## rutile germanium dioxide, -1.6% uniaxial strain along [100]
rigid-ion Morse (force field) results
strain-induced change in total energy: 2.556 meV per atom
axial stress under uniaxial loading (tensile positive): -5.436 GPa

## ZrSe2 in P-3m1, -4.5% uniaxial strain along [11-20]
CHGNet 0.3.0+D3(BJ) (machine-learned potential) results
strain-induced change in total energy: 4.742 meV per atom
axial stress under uniaxial loading (tensile positive): -1.335 GPa